According to r2SCAN, CsCl-type PuSe has a density of states within about 0.2 eV of the Fermi level of 0.768 states/eV per atom, a mean Fermi velocity of 2.200 10⁵ m/s, a spin polarisation near the Fermi level of 98.88 %, a shear modulus (Hill average) of 38.25 GPa, a Young's modulus (Hill average) of 98.88 GPa and an elastic constant C11 of 123.9 GPa.
According to WC, kotulskite (PdTe) (P63/mmc) has a density of states within about 0.2 eV of the Fermi level of 0.491 states/eV per atom and a mean Fermi velocity of 5.850 10⁵ m/s.
At the r2SCAN+D3(BJ) level, GeO (Pmma) shows a density of states within about 0.2 eV of the Fermi level of 0.022 states/eV per atom.
According to optB88-vdW+U+SOC, EuCu2Al (R-3m) has a density of states within about 0.2 eV of the Fermi level of 0.513 states/eV per atom, a largest spin moment on one atom of 6.709 μB and a largest orbital moment on one atom, in size of 0.033 μB.